1. W3MoO12 [Pmm2], -3% isotropic strain within the (001) plane: PBEsol volume 13.6 Å³/atom